We ran PBEsol + dilute-defect thermodynamics on a vacancy on the iridium sublattice in IrAl (space group Pm-3m) (remark: the same calculation in r2SCAN missed its lab check on diffusion in compounds; pairs of vacancies form at almost no cost in this crystal) and found that its apparent defect formation energy at 300 °C, stoichiometric composition is 0.12 eV, its Arrhenius formation energy at 300 °C in Al-rich material (0.2 at.% excess Al) is 0.01 eV and its Arrhenius formation energy at 300 °C in Ir-rich material (0.2 at.% excess Ir) is 0.23 eV. When interstitial silicon in HfSi2 (hafnium disilicide) (space group Cmcm) (lowest-energy non-dumbbell interstitial found, in an open site) is calculated with PBEsol + dilute-defect thermodynamics (remark: not checked against measurements), the apparent defect formation energy at 300 °C, stoichiometric composition is 3.49 eV, the Arrhenius formation energy at 300 °C in Hf-rich material (0.2 at.% excess Hf) is 4.32 eV and the Arrhenius formation energy at 300 °C in Si-rich material (0.2 at.% excess Si) is 3.08 eV. When antisite aluminum on the molybdenum sublattice in Mo3Al (space group Pm-3n) is calculated with RPBE + dilute-defect thermodynamics (remark: not checked against measurements), the apparent defect formation energy at 300 °C, stoichiometric composition is 1.24 eV, the Arrhenius formation energy at 300 °C in Al-rich material (0.2 at.% excess Al) is 0.00 eV and the Arrhenius formation energy at 300 °C in Mo-rich material (0.2 at.% excess Mo) is 2.48 eV. We ran PBEsol + dilute-defect thermodynamics on antisite platinum on the silicon sublattice in Pt2Si (diplatinum silicide) (space group I4/mmm) (remark: not checked against measurements) and found that its apparent defect formation energy at 300 °C, stoichiometric composition is 2.82 eV, its Arrhenius formation energy at 300 °C in Pt-rich material (0.2 at.% excess Pt) is 0.88 eV and its Arrhenius formation energy at 300 °C in Si-rich material (0.2 at.% excess Si) is 5.57 eV. When Cu vacancy in Cu3Al (space group Pmmn) (site of multiplicity 4 and symmetry m.., with the a axis shorter than b) is calculated with r²SCAN + dilute-defect thermodynamics (remark: this method missed its lab check on diffusion in compounds), the apparent defect formation energy at 300 °C, stoichiometric composition is 1.05 eV, the Arrhenius formation energy at 300 °C in Al-rich material (0.2 at.% excess Al) is 0.96 eV and the Arrhenius formation energy at 300 °C in Cu-rich material (0.2 at.% excess Cu) is 1.14 eV. We ran PBEsol + dilute-defect thermodynamics on interstitial rhenium in Re2Al (space group I4/mmm) (lowest-energy non-dumbbell interstitial found, in an open site) (remark: not checked against measurements) and found that its apparent defect formation energy at 300 °C, stoichiometric composition is 8.19 eV, its Arrhenius formation energy at 300 °C in Al-rich material (0.2 at.% excess Al) is 8.66 eV and its Arrhenius formation energy at 300 °C in Re-rich material (0.2 at.% excess Re) is 7.72 eV. When a vacancy on the cobalt sublattice in CoSi (cobalt monosilicide) (space group P2_13) is calculated with RPBE + dilute-defect thermodynamics (remark: the same calculation in r2SCAN missed its lab check on diffusion in compounds), the apparent defect formation energy at 300 °C, stoichiometric composition is 1.14 eV, the Arrhenius formation energy at 300 °C in Co-rich material (0.2 at.% excess Co) is 1.71 eV and the Arrhenius formation energy at 300 °C in Si-rich material (0.2 at.% excess Si) is 0.00 eV. We ran RPBE + dilute-defect thermodynamics on Zr_Si–Si_i complex in ZrSi2 (zirconium disilicide) (space group Cmcm) (most stable configuration found) (remark: not checked against measurements) and found that its apparent defect formation energy at 300 °C, stoichiometric composition is 5.98 eV, its Arrhenius formation energy at 300 °C in Si-rich material (0.2 at.% excess Si) is 7.01 eV and its Arrhenius formation energy at 300 °C in Zr-rich material (0.2 at.% excess Zr) is 3.95 eV. We ran RPBE + dilute-defect thermodynamics on interstitial silicon in ZrSi (zirconium monosilicide) (space group Cmcm) (lowest-energy non-dumbbell interstitial found, in an open site) (remark: not checked against measurements) and found that its apparent defect formation energy at 300 °C, stoichiometric composition is 4.35 eV, its Arrhenius formation energy at 300 °C in Si-rich material (0.2 at.% excess Si) is 2.91 eV and its Arrhenius formation energy at 300 °C in Zr-rich material (0.2 at.% excess Zr) is 6.45 eV. We ran r²SCAN + dilute-defect thermodynamics on interstitial aluminum in Al3Lu (space group Pm-3m) (lowest-energy non-dumbbell interstitial found, in an open site) (remark: not checked against measurements) and found that its apparent defect formation energy at 300 °C, stoichiometric composition is 2.02 eV, its Arrhenius formation energy at 300 °C in Al-rich material (0.2 at.% excess Al) is 1.58 eV and its Arrhenius formation energy at 300 °C in Lu-rich material (0.2 at.% excess Lu) is 2.58 eV. When a vacancy on the aluminum sublattice in Al3Nb (niobium trialuminide) (space group I4/mmm) (Wyckoff site of multiplicity 2 (4/mmm) in the D022-ordered structure) is calculated with PBEsol + dilute-defect thermodynamics (remark: the same calculation in r2SCAN missed its lab check on diffusion in compounds), the apparent defect formation energy at 300 °C, stoichiometric composition is 1.98 eV, the Arrhenius formation energy at 300 °C in Al-rich material (0.2 at.% excess Al) is 2.56 eV and the Arrhenius formation energy at 300 °C in Nb-rich material (0.2 at.% excess Nb) is 1.55 eV. When a vacancy on the aluminum sublattice in Al8Mo3 (space group C2/m) (mult. 4, site sym. m, lowest such form obtained, beta = 101°) is calculated with r²SCAN + dilute-defect thermodynamics (remark: this method missed its lab check on diffusion in compounds; uses lower magnetic states in which it wasn't relaxed), the apparent defect formation energy at 300 °C, stoichiometric composition is 2.13 eV, the Arrhenius formation energy at 300 °C in Al-rich material (0.2 at.% excess Al) is 2.71 eV and the Arrhenius formation energy at 300 °C in Mo-rich material (0.2 at.% excess Mo) is 1.61 eV. We ran r²SCAN + dilute-defect thermodynamics on interstitial Ni in NiSi (space group Pnma) (in an open site, not as a dumbbell, lowest such form found) (remark: not checked against measurements) and found that its apparent defect formation energy at 300 °C, stoichiometric composition is 1.34 eV, its Arrhenius formation energy at 300 °C in Ni-rich material (0.2 at.% excess Ni) is 0.46 eV and its Arrhenius formation energy at 300 °C in Si-rich material (0.2 at.% excess Si) is 2.58 eV. When interstitial Si in NbSi2 (space group P6222) (in an open site, not as a dumbbell, lowest such form found) is calculated with r²SCAN + dilute-defect thermodynamics (remark: not checked against measurements), the apparent defect formation energy at 300 °C, stoichiometric composition is 3.16 eV, the Arrhenius formation energy at 300 °C in Nb-rich material (0.2 at.% excess Nb) is 4.34 eV and the Arrhenius formation energy at 300 °C in Si-rich material (0.2 at.% excess Si) is 2.05 eV. When interstitial molybdenum in Mo3Si (trimolybdenum silicide) (space group Pm-3n) (lowest-energy non-dumbbell interstitial found, in an open site) is calculated with r²SCAN + dilute-defect thermodynamics (remark: not checked against measurements), the apparent defect formation energy at 300 °C, stoichiometric composition is 7.89 eV, the Arrhenius formation energy at 300 °C in Mo-rich material (0.2 at.% excess Mo) is 7.41 eV and the Arrhenius formation energy at 300 °C in Si-rich material (0.2 at.% excess Si) is 8.37 eV. We ran r²SCAN + dilute-defect thermodynamics on interstitial Zr in Al3Zr (space group Pm-3m) (in an open site, not as a dumbbell, lowest such form found) (remark: not checked against measurements) and found that its apparent defect formation energy at 300 °C, stoichiometric composition is 3.47 eV, its Arrhenius formation energy at 300 °C in Al-rich material (0.2 at.% excess Al) is 4.14 eV and its Arrhenius formation energy at 300 °C in Zr-rich material (0.2 at.% excess Zr) is 2.68 eV. When Si on Mo's site in Mo5Si3 (space group I4/mcm) (site of multiplicity 16 and symmetry m..) is calculated with RPBE + dilute-defect thermodynamics (remark: not checked against measurements), the apparent defect formation energy at 300 °C, stoichiometric composition is 2.25 eV, the Arrhenius formation energy at 300 °C in Mo-rich material (0.2 at.% excess Mo) is 3.26 eV and the Arrhenius formation energy at 300 °C in Si-rich material (0.2 at.% excess Si) is 0.67 eV. We ran r²SCAN + dilute-defect thermodynamics on antisite palladium on the aluminum sublattice in PdAl (space group P2_13) (remark: not checked against measurements) and found that its apparent defect formation energy at 300 °C, stoichiometric composition is 1.57 eV, its Arrhenius formation energy at 300 °C in Al-rich material (0.2 at.% excess Al) is 3.14 eV and its Arrhenius formation energy at 300 °C in Pd-rich material (0.2 at.% excess Pd) is 0.00 eV. When Pt on Al's site in PtAl2 (space group Fm-3m) is calculated with r²SCAN + dilute-defect thermodynamics (remark: not checked against measurements), the apparent defect formation energy at 300 °C, stoichiometric composition is 2.67 eV, the Arrhenius formation energy at 300 °C in Al-rich material (0.2 at.% excess Al) is 4.16 eV and the Arrhenius formation energy at 300 °C in Pt-rich material (0.2 at.% excess Pt) is 1.92 eV. When interstitial aluminum in Zr4Al3 (space group P6/mmm) (Al-Al dumbbell on the Al site, approximately along ⟨112⟩) is calculated with RPBE + dilute-defect thermodynamics (remark: not checked against measurements), the apparent defect formation energy at 300 °C, stoichiometric composition is 4.03 eV, the Arrhenius formation energy at 300 °C in Al-rich material (0.2 at.% excess Al) is 3.21 eV and the Arrhenius formation energy at 300 °C in Zr-rich material (0.2 at.% excess Zr) is 4.84 eV.